{"formula": "pre-reaction complex of the gas-phase ligand exchange SiF3CH3 + Al(CH3)3 → SiF2(CH3)2 + Al(CH3)2F", "case": "S = 0", "xc": "r2SCAN-D4//ωB97X-D3(BJ)", "remark": "not checked against measurements", "enthalpy at 298 K relative to the separated reactants [kJ/mol]": -28.9}
{"formula": "the reactant complex of the gas-phase insertion InF3 + SiF2 → In(SiF3)F2", "case": "singlet", "xc": "PBE0-D3(BJ)//ωB97X-D3(BJ)", "remark": "not checked against measurements", "enthalpy at 298 K relative to the separated reactants [kJ/mol]": -110.6}